## Rh$_{2}$PdTe$_{2}$ (Ibam, orthorhombic)
r2SCAN results
plasma frequency: 2.97 eV
root mean square (RMS) electron velocity on the Fermi surface: 4.73 ×10⁵ m/s
figure of merit ρ$_{0λ}$: 28.2 ×10⁻¹⁶ Ω m²
ω$_{p}$,min: 2.61 eV
maximum plasma frequency: 3.29 eV
resistivity scaling figure of merit ρλ for the best axis: 22.0 ×10⁻¹⁶ Ω m²

## IrNiTa (C2/m, monoclinic)
r2SCAN results
plasma frequency: 3.19 eV
root mean square (RMS) electron velocity on the Fermi surface: 3.29 ×10⁵ m/s
figure of merit ρ$_{0λ}$: 17.1 ×10⁻¹⁶ Ω m²
ω$_{p}$,min: 2.95 eV
maximum plasma frequency: 3.45 eV
resistivity scaling figure of merit ρλ for the best axis: 15.1 ×10⁻¹⁶ Ω m²

## ZnSrGe$_{3}$ (I4mm, tetragonal)
r2SCAN results
plasma frequency: 6.44 eV
root mean square (RMS) electron velocity on the Fermi surface: 10.5 ×10⁵ m/s
figure of merit ρ$_{0λ}$: 13.5 ×10⁻¹⁶ Ω m²
ω$_{p}$,min: 2.30 eV
maximum plasma frequency: 7.71 eV
resistivity scaling figure of merit ρλ for the best axis: 9.62 ×10⁻¹⁶ Ω m²

## In$_{2}$CuPd$_{4}$La (R$\bar{3}$m, rhombohedral)
r2SCAN results
plasma frequency: 4.68 eV
root mean square (RMS) electron velocity on the Fermi surface: 5.81 ×10⁵ m/s
figure of merit ρ$_{0λ}$: 14.3 ×10⁻¹⁶ Ω m²
ω$_{p}$,min: 3.72 eV
maximum plasma frequency: 5.10 eV
resistivity scaling figure of merit ρλ for the best axis: 12.0 ×10⁻¹⁶ Ω m²

## Pd$_{2}$Co$_{2}$Ti$_{3}$As$_{4}$ (Pm, monoclinic)
r2SCAN results
plasma frequency: 1.47 eV
root mean square (RMS) electron velocity on the Fermi surface: 1.49 ×10⁵ m/s
figure of merit ρ$_{0λ}$: 38.4 ×10⁻¹⁶ Ω m²
ω$_{p}$,min: 1.21 eV
maximum plasma frequency: 1.71 eV
resistivity scaling figure of merit ρλ for the best axis: 32.0 ×10⁻¹⁶ Ω m²

## Pd$_{8}$La$_{2}$B (Amm2, orthorhombic)
r2SCAN results
plasma frequency: 3.24 eV
root mean square (RMS) electron velocity on the Fermi surface: 4.36 ×10⁵ m/s
figure of merit ρ$_{0λ}$: 23.0 ×10⁻¹⁶ Ω m²
ω$_{p}$,min: 2.59 eV
maximum plasma frequency: 3.76 eV
resistivity scaling figure of merit ρλ for the best axis: 18.0 ×10⁻¹⁶ Ω m²

## Zn$_{4}$Cu$_{2}$Zr$_{3}$ (Cccm, orthorhombic)
r2SCAN results
plasma frequency: 3.83 eV
root mean square (RMS) electron velocity on the Fermi surface: 3.62 ×10⁵ m/s
figure of merit ρ$_{0λ}$: 12.9 ×10⁻¹⁶ Ω m²
ω$_{p}$,min: 3.03 eV
maximum plasma frequency: 5.03 eV
resistivity scaling figure of merit ρλ for the best axis: 7.86 ×10⁻¹⁶ Ω m²

## Al$_{5}$ZnTi$_{4}$ (P4/m, tetragonal)
r2SCAN results
plasma frequency: 2.88 eV
root mean square (RMS) electron velocity on the Fermi surface: 3.17 ×10⁵ m/s
figure of merit ρ$_{0λ}$: 20.0 ×10⁻¹⁶ Ω m²
ω$_{p}$,min: 2.81 eV
maximum plasma frequency: 3.02 eV
resistivity scaling figure of merit ρλ for the best axis: 15.6 ×10⁻¹⁶ Ω m²

## ZnRh$_{5}$Mg$_{4}$ (P4/mmm, tetragonal)
r2SCAN results
plasma frequency: 6.67 eV
root mean square (RMS) electron velocity on the Fermi surface: 7.38 ×10⁵ m/s
figure of merit ρ$_{0λ}$: 8.31 ×10⁻¹⁶ Ω m²
ω$_{p}$,min: 5.95 eV
maximum plasma frequency: 7.00 eV
resistivity scaling figure of merit ρλ for the best axis: 7.40 ×10⁻¹⁶ Ω m²

## B2 PdCu (Pm-3m)
r2SCAN results
plasma frequency: 5.86 eV
root mean square (RMS) electron velocity on the Fermi surface: 5.34 ×10⁵ m/s
figure of merit ρ$_{0λ}$: 9.78 ×10⁻¹⁶ Ω m²

## ZrLaS$_{3}$ (Cmcm, orthorhombic)
r2SCAN results
plasma frequency: 2.74 eV
root mean square (RMS) electron velocity on the Fermi surface: 4.80 ×10⁵ m/s
figure of merit ρ$_{0λ}$: 32.8 ×10⁻¹⁶ Ω m²
ω$_{p}$,min: 1.17 eV
maximum plasma frequency: 4.03 eV
resistivity scaling figure of merit ρλ for the best axis: 16.2 ×10⁻¹⁶ Ω m²

## InAgZr$_{4}$ (Cmmm, orthorhombic)
r2SCAN results
plasma frequency: 3.68 eV
root mean square (RMS) electron velocity on the Fermi surface: 3.40 ×10⁵ m/s
figure of merit ρ$_{0λ}$: 14.3 ×10⁻¹⁶ Ω m²
ω$_{p}$,min: 3.13 eV
maximum plasma frequency: 3.96 eV
resistivity scaling figure of merit ρλ for the best axis: 12.0 ×10⁻¹⁶ Ω m²